electron-impact fragmentation of SiF₂(OH)₂ gas into the positive ion SiF₂(OH)⁺ and the negative ion OH⁻
functional: r²SCAN-D4//ωB97X-D3(BJ)
remark: not checked against measurements
thermochemical threshold energy at 0 K: 12.41 eV

gas-phase dissociative ionization e⁻ + ZnMe(NSi2H6) → Zn(NSi2H6)⁺ + CH3 + 2 e⁻
functional: r²SCAN-D4//ωB97X-D3(BJ)
remark: not checked against measurements
thermochemical threshold energy at 0 K: 11.37 eV

F⁻ production by DEA to gas-phase C₂F₃I with CF₂CI as the neutral fragment, parent molecule: trifluoroiodoethylene
functional: B2GP-PLYP-D3(BJ)//ωB97X-D3(BJ)
remark: not checked against measurements
thermochemical threshold energy at 0 K: 1.48 eV

electron-impact fragmentation of NiCl(OH) gas into the positive ion NiCl⁺ and the negative ion OH⁻
functional: r²SCAN-D4//ωB97X-D3(BJ)
remark: not checked against measurements
thermochemical threshold energy at 0 K: 11.30 eV

gas-phase dissociative electron attachment e⁻ + BH2(OiPr) → BH(OiPr) + H⁻
functional: ωB97M-V//ωB97X-D3(BJ)
remark: not checked against measurements
thermochemical threshold energy at 0 K: 3.70 eV

electron-induced heterolytic cleavage ReO₂(NH₂) → ReO(NH₂)⁺ + O⁻ in the gas phase
functional: CCSD(T)//ωB97X-D3(BJ)
remark: not checked against measurements; some of this molecule's thresholds have a large triples correction
thermochemical threshold energy at 0 K: 13.82 eV

electron-induced heterolytic cleavage LaCl₃(PH₃) → LaCl₂(PH₃)⁺ + Cl⁻ in the gas phase
functional: PBE0-D3(BJ)//ωB97X-D3(BJ)
remark: not checked against measurements
thermochemical threshold energy at 0 K: 7.19 eV

O⁻ production by DEA to gas-phase RuOI₂ with RuI₂ as the neutral fragment
functional: ωB97M-V//ωB97X-D3(BJ)
remark: not checked against measurements; unsure, as CCSD(T) disagrees; a ground state's spin is unsure
thermochemical threshold energy at 0 K: 2.71 eV

the gas-phase ion-pair formation e⁻ + InPhCl2 → InCl2⁻ + Ph⁺ + e⁻
functional: ωB97M-V//ωB97X-D3(BJ)
remark: not checked against measurements
thermochemical threshold energy at 0 K: 7.91 eV

gas-phase dissociative ionization e⁻ + MoCl4(NCMe)2 → MoCl4(NCMe) + MeCN⁺ + 2 e⁻, NCMe: acetonitrile
functional: PBE0-D3(BJ)//ωB97X-D3(BJ)
remark: not checked against measurements
thermochemical threshold energy at 0 K: 12.35 eV

gas-phase ion-pair formation e⁻ + Me2NNH2 → CH3N(CH2)NH2⁺ + H⁻ + e⁻, parent molecule: 1,1-dimethylhydrazine
functional: CCSD(T)//ωB97X-D3(BJ)
remark: not checked against measurements
thermochemical threshold energy at 0 K: 8.79 eV

gas-phase dissociative electron attachment e⁻ + Ga(tBu) → Ga⁻ + tBu
functional: ωB97M-V//ωB97X-D3(BJ)
remark: not checked against measurements; an atom's spin-orbit lowering may be too small
thermochemical threshold energy at 0 K: 1.95 eV

the gas-phase dissociative ionization e⁻ + Ge(CH2Ph)Cl3 → GeCl3 + CH2Ph⁺ + 2 e⁻
functional: r²SCAN-D4//ωB97X-D3(BJ)
remark: not checked against measurements
thermochemical threshold energy at 0 K: 9.88 eV

gas-phase dissociative ionization e⁻ + Mo(NtBu)(NMe2) → Mo(NtBu) + NMe2⁺ + 2 e⁻
functional: B2GP-PLYP-D3(BJ)//ωB97X-D3(BJ)
remark: not checked against measurements; a ground state's spin is unsure; spin-contaminated; the ion is taken intact, though it has a lower isomer
thermochemical threshold energy at 0 K: 12.48 eV

gas-phase ion-pair formation e⁻ + ZrMeCl → ZrCl⁺ + CH3⁻ + e⁻
functional: CCSD(T)//ωB97X-D3(BJ)
remark: not checked against measurements; a ground state's spin is unsure
thermochemical threshold energy at 0 K: 9.60 eV

the gas-phase dissociative ionization e⁻ + Ru(allyl)2(CO)2 → Ru(allyl)2(CO)⁺ + CO + 2 e⁻
functional: r²SCAN-D4//ωB97X-D3(BJ)
remark: not checked against measurements
thermochemical threshold energy at 0 K: 8.71 eV

gas-phase dissociative electron attachment e⁻ + BMe2(OCH2CF3) → BMe(OCH2CF3)⁻ + CH3
functional: B2GP-PLYP-D3(BJ)//ωB97X-D3(BJ)
remark: not checked against measurements
thermochemical threshold energy at 0 K: 3.88 eV

dissociative ionization of gaseous W(NO) by electron impact yielding W⁺ + NO + 2 e⁻
functional: B2GP-PLYP-D3(BJ)//ωB97X-D3(BJ)
remark: not checked against measurements; a ground state's spin is unsure
thermochemical threshold energy at 0 K: 10.43 eV

the gas-phase dissociative electron attachment e⁻ + B(CF3)3 → B(CF3)2 + CF3⁻
functional: B2GP-PLYP-D3(BJ)//ωB97X-D3(BJ)
remark: not checked against measurements
thermochemical threshold energy at 0 K: 2.56 eV

electron-impact fragmentation of P(NH₂)₂ gas into the positive ion P(NH₂)⁺ and the negative ion NH₂⁻
functional: ωB97M-V//ωB97X-D3(BJ)
remark: not checked against measurements
thermochemical threshold energy at 0 K: 10.08 eV

gas-phase dissociative attachment (e + BH₂(CF₃) → CF₃⁻ + BH₂)
functional: ωB97M-V//ωB97X-D3(BJ)
remark: not checked against measurements
thermochemical threshold energy at 0 K: 2.66 eV

Br⁻ production by DEA to gas-phase LuBr₃ with LuBr₂ as the neutral fragment
functional: r²SCAN-D4//ωB97X-D3(BJ)
remark: not checked against measurements
thermochemical threshold energy at 0 K: 1.29 eV

the gas-phase ion-pair formation e⁻ + LuOCl → LuCl⁺ + O⁻ + e⁻
functional: CCSD(T)//ωB97X-D3(BJ)
remark: not checked against measurements
thermochemical threshold energy at 0 K: 11.18 eV

I⁻ production by DEA to gas-phase AsOI with AsO as the neutral fragment
functional: ωB97M-V//ωB97X-D3(BJ)
remark: not checked against measurements
thermochemical threshold energy at 0 K: -0.87 eV